First-principles data

At the the study of adsorption in HSE06 (starting from r²SCAN's structures) level, the (104) Sc4NiRh3 surface (space group P4/mmm) shows an adsorption energy of O by HSE06 of -2.29 eV, an adsorption energy of N by HSE06 of -2.21 eV and an adsorption energy of N less that of O by HSE06 of 0.078 eV.
According to r²SCAN+rVV10, the (11-20) C14 Laves phase TaV2 surface has a surface energy of 3.33 J/m².